First-principles data

* amorphous In-Ga oxide (In:Ga = 2:1), O atom (bonded to 2 In and 2 Ga; 3.70 Å from the defect) at an O vacancy (charge +2; the missing O was bonded to 3 In and 1 Ga; nearest metals Ga at 1.8 Å, In at 2.1 Å, In at 2.1 Å, In at 2.6 Å and Ga at 3.8 Å): r²SCAN (remark: such values missed their lab check; a learned potential made the glass; includes a lasting rearrangement of the glass) quadrupole coupling C_Q of ¹⁷O -1.39 MHz, field-gradient asymmetry η 0.57
* amorphous In-Ga-Zn oxide (In:Ga:Zn = 3:1:1), O atom (bonded to 2 In and 1 Ga; 3.35 Å from the defect) at interstitial H (charge +1; as a hydroxyl; nearest metals In at 2.6 Å, Ga at 2.7 Å, In at 2.7 Å, In at 2.8 Å and In at 2.8 Å): LAK on r2SCAN geometries (remark: such values missed their lab check; a learned potential made the glass) quadrupole coupling C_Q of ¹⁷O 5.51 MHz
* a-InGaZnO (In:Ga:Zn = 1:2:1), O atom (bonded to 3 In and 1 Ga; to 2 In and 1 Ga without the defect; 3.14 Å from the defect) at an O vacancy holding one H (charge +1; as H on metal; the missing O was bonded to 2 In, 1 Ga and 1 Zn; nearest metals Zn at 2.0 Å, In at 2.2 Å, In at 2.3 Å, Ga at 2.5 Å and In at 3.3 Å): LAK on r2SCAN geometries (remark: such values missed their lab check; a learned potential made the glass; the sign means little, as η is near 1) quadrupole coupling C_Q of ¹⁷O -2.34 MHz
* a-InGaZnO (In:Ga:Zn = 2:3:1), O atom (bonded to 1 In and 2 Ga at 1.82 to 2.14 Å), quenched structure 7, no defects: r²SCAN (remark: such values missed their lab check; a learned potential made the glass) quadrupole coupling C_Q of ¹⁷O 4.13 MHz, field-gradient asymmetry η 0.87
* non-crystalline Ga-Zn oxide of metal composition Ga:Zn = 5:1, O atom (bonded to 2 Ga and 1 Zn at 1.81 to 1.97 Å), quenched structure 8, no defects: HSE06 on r2SCAN geometries (remark: such values missed their lab check; a learned potential made the glass) quadrupole coupling C_Q of ¹⁷O 5.77 MHz
* a-InGaZnO (In:Ga:Zn = 3:2:1), O atom (bonded to 1 In and 2 Ga; 2.89 Å from the defect) at an O vacancy (charge +2; the missing O was bonded to 1 In and 2 Ga; nearest metals Ga at 1.7 Å, In at 2.4 Å, Ga at 2.9 Å, Ga at 3.0 Å and In at 3.4 Å): LAK on r2SCAN geometries (remark: such values missed their lab check; a learned potential made the glass; includes a lasting rearrangement of the glass) quadrupole coupling C_Q of ¹⁷O 4.70 MHz
* amorphous In-Ga-Zn oxide (In:Ga:Zn = 1:3:6), O atom (bonded to 1 Ga and 2 Zn; 3.72 Å from the defect) at interstitial H (charge +1; as a hydroxyl; nearest metals Ga at 2.4 Å, Ga at 2.5 Å, Zn at 2.6 Å, Zn at 2.7 Å and Ga at 2.9 Å): LAK on r2SCAN geometries (remark: such values missed their lab check; a learned potential made the glass; the sign means little, as η is near 1) quadrupole coupling C_Q of ¹⁷O -4.90 MHz
* a-InGaZnO (In:Ga:Zn = 2:1:3), O atom (bonded to 4 In at 2.15 to 2.28 Å), quenched structure 3, no defects: r²SCAN (remark: such values missed their lab check; a learned potential made the glass) quadrupole coupling C_Q of ¹⁷O 0.94 MHz, field-gradient asymmetry η 0.37